Computed values

An N atom (bonded to 1 Ta at 1.97 Å and 2 Hf at 2.02 to 2.08 Å; 0.2 Å from the defect's centre; 1.9 Å into the monoclinic HfO2(001) from the electrode's outer plane) at an O vacancy (2.0 Å into the monoclinic HfO2(001) from the electrode's outer plane) in a stack of monoclinic HfO₂(001) slab confined between the (001) faces of two TaN electrodes was studied in r2SCAN ΔSCF (remark: atoms' shifts narrowly missed their lab check; one small model of the interface; the stack has a lower, rebuilt form; atoms move off their sites), where its XPS binding-energy shift of N 1s from the same atom's defect-free value equals -0.49 eV.
Within LAK on r2SCAN geometries, hexagonal ZnO (P63mc) in which P substitutes for 1.39% of the Zn (dopant concentration 5.9×10²⁰ cm⁻³) (ordered doping, neutral 3m-symmetry centers, lattice parameters constrained to undoped r2SCAN values, excluding spin-orbit coupling) (remark: not checked against measurements) is found to have a ΔE_VBM (doped minus undoped, host cores aligned) of 0.015 eV, a spectral weight retained by the valence band edge of 87 %, a P share of the VB edge of 0.0 %, a CBM energy of the doped crystal relative to the pristine CBM, after alignment at the host cores of -0.090 eV, a spectral weight retained by the conduction band edge of 96 % and a projection of the CBM state onto P of 0.6 %.
Within DFT (r2SCAN), diffusion of the interstitial N in bulk C11b MoSi2 (remark: not checked against measurements) is found to have a barrier to migration of 0.96 eV.
the reaction HCN* → CN* + H* on Rh(100) was studied in r2SCAN+rVV10//rev-vdW-DF2 (remark: not checked against measurements), where its energy change of the surface reaction, each species adsorbed on its own equals -0.23 eV.
gaseous NFBr2 (name: dibromofluoroamine) was studied in binary-encounter-Bethe (BEB) theory on G0W0 levels//ωB97X-D3(BJ) (remark: not checked against measurements), where its electron energy at the peak of the ionisation cross section equals 74 eV.
Within r2SCAN molecular dynamics, the recoil ejection of CuH from the surface of initially clean Cu(111) with 6.1 H atoms added per nm² (outward normal recoil on the CuH moiety as a whole, bridging ligands shared with neighbours included, surface coordination 9 Cu-Cu/1 Cu-H/2 H-Cu, Cu 0.94 Å down from the highest atom, 0.66 nm² surface cell, 0 K, 5.365 eV, one trajectory) is found to have an off-normal flight angle at the point of Cu escape of 7 °, a lateral kinetic energy of the Cu atom as it clears the surface of 0.01 eV, a total kinetic energy of the slab atoms at the moment the Cu comes clear of 0.17 eV and a maximum slab-atom displacement d_max as the Cu clears the surface of 0.36 angstrom.
Within DFT (r2SCAN), a Cr atom occupying a Zn lattice site in B4 zinc(II) oxide (most favourable atomic arrangement for each defect charge) (remark: not checked against measurements) is found to have a relaxation volume in charge state +2 with the Fermi level at the valence band maximum of 6.1 Å³, a relaxation volume in charge state +2 with the Fermi level at the conduction band minimum of 9.4 Å³, a rate of change of the formation energy with equibiaxial tensile strain in (001), charge +2, Fermi level at the top of the valence band of -87 meV/% and a formation energy strain slope, uniaxial tension ∥ [100], q = +2, E_F − E_VBM = 0 of -23 meV/%.
An O atom (bonded to 4 In; 2.69 Å from the defect) at an O vacancy holding one H (charge +1; as H on metal; the missing O was bonded to 4 In; nearest metals In at 2.1 Å, In at 2.1 Å, In at 2.4 Å, In at 2.5 Å and In at 3.5 Å) in amorphous form of In₂O₃ was studied in LAK on r2SCAN geometries (remark: such values missed their lab check; a learned potential made the glass), where its nuclear quadrupole coupling constant C_Q of ¹⁷O equals -1.66 MHz.
Within ωB97X-D3(BJ), the post-reaction complex of the ligand exchange TiH₃F + SiH₄ → TiH₄ + SiH₃F in the gas phase (spin singlet) is found to have a MBO of the extra H–Si bond between the two reactants of 0.45 and a net Hirshfeld charge on the first reactant moiety of -0.14 e.
Within DFT (r2SCAN), Mn substituting for Al at the coincidence interface of NiAl(110) with Ta-terminated WC-type TaN(0001) (one solute atom per 1.51 nm², matched at 13:20 surface cells, rotated by 16.1°, TaN strained by 1.5% and -0.6%) (remark: this method missed its lab check; an idealized interface, with no sites tried inside the TaN; the host has moments that may be an artifact; the conductor would break within itself first) is found to have a ΔW_sep per solute atom (Rice-Wang), solute on the TaN fracture surface, negative for embrittlement of 1.88 eV and a ΔW_sep (solute on the TaN fracture surface) of 0.20 J m⁻².
A Pd atom occupying an Al lattice site in 2H-aluminium nitride (charge -1, spin 1, about Cs symmetry, nucleus: Al with 4 N at 1.81 to 1.90 Å, 3.16 Å from the atom with the most spin, mean of 2 alike) was studied in PBEsol on HSE06 geometries, where its ²⁷Al C_Q equals -5.79 MHz and its atomic spin population (Voronoi partitioning) equals 0.001 electrons.
A Ga atom (bonded to 4 O; 3.73 Å from the defect) at an O vacancy holding one H (charge +1; as H on metal; the missing O was bonded to 1 In and 2 Ga; nearest metals Ga at 1.6 Å, In at 2.5 Å, Ga at 2.8 Å, Ga at 2.8 Å and In at 3.2 Å) in amorphous mixed oxide of indium, gallium and zinc in the atomic proportions 2:3:1 was studied in LAK on r2SCAN geometries (remark: such values missed their lab check; a learned potential made the glass; includes a lasting rearrangement of the glass), where its nuclear quadrupole coupling constant C_Q of ⁷¹Ga equals -7.7 MHz.
Within r2SCAN with HSE06 band edges, the Cr interstitial in Al₇BN₈ (Cm, monoclinic) (atomically ordered alloy) (remark: a lower state may be missing; a further charge may be stable) is found to have a highest stable defect charge state of 3 e and a minimum stable charge q_min of -3 e.
Within HSE06 ΔSCF on r2SCAN geometries, the O atom (of those within 4 Å) whose 1s level changes most at an O vacancy (charge +2) in amorphous mixed oxide of indium, gallium and zinc in the atomic proportions 3:2:1 (remark: not checked against measurements; a learned potential made the glass; some sites aren't minima in HSE06; some sites include a lasting rearrangement of the glass) is found to have a 1σ width of the O 1s core-level shift (CLS) distribution for 36 sites of 0.54 eV.
Within PBEsol on HSE06 geometries, a Mn atom occupying a Ti lattice site in rutile titania (P4₂/mnm, tetragonal) (charge +1, spin 2, about C1 symmetry, nucleus: Ti with 6 O at 1.81 to 2.19 Å, 3.82 Å from the atom with the most spin, mean of 2 alike) (remark: hardly checked against measurements for such a metal; a lower, rearranged state exists) is found to have an A_iso(⁴⁷Ti) of 0.37 MHz and an A_dip(⁴⁷Ti) (A∥ = A_iso + 2A_dip) of 0.03 MHz.
A complex of the H interstitial and a Li atom occupying a Ga lattice site in α-gallium(III) nitride (charge 0, spin 1/2, about Cs symmetry, nucleus: Li with 4 N at 1.89 to 2.39 Å, 1 H at 1.90 Å and 3 Ga at 2.59 to 2.69 Å, part of the defect, 2.12 Å from the atom with the most spin) was studied in PBEsol on HSE06 geometries, where its isotropic hyperfine constant a(⁷Li) equals -5.47 MHz, its dipolar HFCC A_dip of ⁷Li (A∥ = A_iso + 2A_dip) equals 2.19 MHz, its ⁷Li quadrupole coupling constant (QCC) equals 0.36 MHz and its atomic spin population (Voronoi partitioning) equals 0.021 electrons.
Within PBEsol on r2SCAN geometries, tantalum interstitial in methylated silica glass (SiCOH) with two methyls per three silicon atoms (q = +2 e, Fermi level in mid-gap, arithmetic mean over the global-minimum sites of the cells) (remark: not checked against measurements; the glass is a bond-switching model) is found to have an incorporation energy with respect to bulk Ta of 5.58 eV and a dissolution energy with respect to a free Ta atom of -3.35 eV.
Within DFT (r2SCAN), a complex of a N atom occupying an O lattice site and a Mg atom occupying an Al lattice site in alpha-aluminium oxide (q = +2) is found to have a Bader effective charge of an individual Al atom at a distance of 3.2 Å from the defect center of 2.51 e, a Bader effective charge of an individual O atom at a distance of 3.3 Å from the defect center of -1.67 e, a Bader effective charge of an individual O atom at a distance of 4.7 Å from the defect center of -1.67 e and a Bader effective charge of an individual O atom at a distance of 4.8 Å from the defect center of -1.67 e.
Within PBEsol ΔSCF on r2SCAN+rVV10 geometries, a C atom (in C8H11O2Si; bonded to H and 2 C; one of 5 alike) of the adsorbed product of the step N-H* + SiPh(OMe)3 → N-SiPh(OMe)2* + MeOH on Si₃N₄(0001) (β phase, NH₂: 6.0 nm⁻², NH: 6.0 nm⁻²) (adsorbed at an areal density of 0.67/nm²) (remark: not checked against measurements; the product may have lower forms) is found to have a core-level C 1s binding-energy shift (relative to C bonded to H and 2 C in gaseous SiPh(OMe)3, a mean over 2 such atoms) of -1.15 eV.
A C atom (in C8H13Pt; bonded to H and 2 C; C-C 1.37 to 1.42 Å) of reacted Pt(MeCp)Me3 (split into C8H13Pt (on Ge and Si) and CH3 (on Si)) on bare Si0.5Ge0.5(100), with buckled dimers (p(2×2)) (coverage 0.82 per nm²) was studied in HSE06 ΔSCF on r2SCAN+rVV10 geometries (remark: not checked against measurements; one random arrangement of the alloy; other products may be lower; less sure, as electrons probably drifted into a level that the hole pulls down), where its core-level C 1s binding-energy shift (relative to C bonded to H, 2 C and Pt in gaseous Pt(MeCp)Me3, C-C 1.43 Å, C-Pt 2.33 Å) equals -0.66 eV.
A complex of a Sc atom occupying a Hf lattice site and a C atom occupying an O lattice site in monoclinic hafnium dioxide (P2₁/c, monoclinic) (charge +3, on the O site with 3 Hf at 2.04 to 2.14 Å, atom: O with 1 C at 1.36 Å, 1 Sc at 2.31 Å and 2 Hf at 2.31 to 2.33 Å, 1.4 Å from the defect) was studied in PBEsol ΔSCF on r2SCAN geometries (remark: such values missed their lab check), where its O 1s BE shift referenced to the same crystallographic site in the pristine host equals 3.13 eV and its O 1s XPS chemical shift vs. the mean of all oxygen sites in the defect-free crystal equals 2.89 eV.
CH₃OH* → CH₂OH* + H* on Mo(110) already carrying 3.6 × 10¹⁴ PF₃/cm² (1.12 nm² of surface per periodic cell) was studied in RPBE//rev-vdW-DF2, where its intrinsic activation energy of the surface step, from the adsorbed reactant equals 0.87 eV, its reverse activation barrier from the separately adsorbed products equals 1.16 eV and its coverage-induced shift of the transition-state energy from its clean-surface value, both relative to the gas phase equals -0.20 eV.
Pd on Al's site in rhombohedral LaAlO3 (R-3c) was studied in DFT (r2SCAN), where its nearest-neighbor Pd-O distance (charge state +1) equals 1.97 angstrom, its magnitude of the Pd displacement from its lattice site for defect charge +1 equals 0.00 angstrom, its nearest-neighbor Pd-O distance (charge state 0) equals 1.99 angstrom, its magnitude of the Pd displacement from its lattice site for defect charge 0 equals 0.00 angstrom, its nearest-neighbor Pd-O distance (charge state -1) equals 2.10 angstrom and its magnitude of the Pd displacement from its lattice site for defect charge -1 equals 0.00 angstrom.
The Si interstitial in ordered Mg₀.₅Zn₀.₅O (Pmc2₁, orthorhombic) (atomically ordered alloy) was studied in DD-RSH-CAM (remark: this charge state isn't settled), where its nearest-neighbor Si-O distance (charge state +4) equals 1.62 angstrom, its nearest-neighbor Si-O distance (charge state +3) equals 1.62 angstrom, its nearest-neighbor Si-O distance (charge state +2) equals 1.65 angstrom and its nearest-neighbor Si-O distance (charge state 0) equals 1.65 angstrom.